First-principles data

[MACE-MPA-0 (machine-learned potential)] Sc₃TiN₄ (space group Cmmm): formation energy from the elements = -1.9 eV per atom
[DFT-LDA] Ga₃AlAs₂Sb₂ (space group P3m1): formation energy from the elements = -0.2 eV per atom